HSE06 ΔSCF on r2SCAN geometries gives the nearest metal to an H on metal at an O vacancy holding one H (charge -1; with two electrons trapped on metals) in amorphous Ga-Zn-O with Ga:Zn = 2:1 (remark: not checked against measurements; a learned potential made the glass; most sites are probably less stable than at charge +1) an intersite spread in the chemical shift of the Ga 2p photoelectron binding energy (1σ, restricted to the 4 sites where that atom is Ga) of 0.43 eV.